{"compound": "C", "space_group": "Fd-3m, #227", "system": "substitutional B dopant neighboring the C self-interstitial, lowest formation energy configuration for each q", "method": "r²SCAN", "relaxation volume of the defect with charge +1, electron chemical potential at the VBM [Å3]": 11.2, "relaxation volume for q = +1, EF at the CBM [Å3]": 12.0, "min. slope of formation energy vs. (001) biaxial tensile strain across orientational variants of the defect, q = +1, EF = VBM [meV/%]": -680, "biaxial strain coefficient of the defect formation energy ((001) plane, tensile positive), highest value over all orientations, charge state +1, Fermi energy at the valence-band edge [meV/%]": -328, "minimum ∂E_form/∂ε over orientations, uniaxial tension along [110] with lateral relaxation, charge state +1, Fermi level at Ev [meV/%]": -336, "strain coefficient of the formation energy (tension positive) for uniaxial loading along [110] with free lateral relaxation, most positive over orientations, charge +1, Fermi level at EV [meV/%]": -111}
{"compound": "α-Al2O3(0001) surface without adsorbates", "system": "band of the Al-O stretch of O bonded to two Al and Hf (mixed with the Al-O stretch of O bonded to three Al and Hf; one mode per cell) at the reacting site before the step HfCl3* → HfCl2* + Cl* (earlier: HfCl4 dissociates at its bond to Cl), slab model with a cell area of 1.4 nm²", "method": "r2SCAN+rVV10", "remark": "other bonds also changed, which the equation doesn't show", "⟨d⟩ of the stretching bonds [Å]": 1.783, "bond-projected interatomic force constant in Cartesian coordinates [eV/Å²]": 12.8}
{"compound": "amorphous oxide with a metal composition of In:Ga:Zn = 3:2:1", "system": "Ga atom (neighbours O at 1.80, 1.85, 1.87 and 1.93 Å; nearest metal In at 3.11 Å; 2.45 Å from the defect) at interstitial H (charge +1; as a hydroxyl; nearest metals Ga at 2.4 Å, Zn at 2.7 Å, In at 2.7 Å, Ga at 2.8 Å and In at 3.2 Å)", "method": "r²SCAN", "remark": "not checked against measurements; a learned potential made the glass; without the cell's charged background, about 0.2 eV higher per unit of positive charge; with the core hole its sign may differ", "initial-state gallium 1s core-electron binding energy minus its mean value in the film without defects [eV]": 0.36, "Ga 1s BE shift (initial state only, same atom, defective minus pristine) [eV]": 0.34}
{"compound": "Rh in place of one Ti atom 0.2 Å below the Si/Ti-terminated Ti5Si3(0001) surface", "method": "r2SCAN+rVV10 on rescaled rev-vdW-DF2 geometries", "remark": "the same calculation in rev-vdW-DF2 missed its lab check on pure metals; the slab may have a lower magnetic state", "formation energy of substitutional Rh on the Ti site (referenced to the elemental solids) [eV]": -0.53, "energy change on moving the impurity to this site from an equivalent site 5.1 Å below the surface [eV]": -1.03}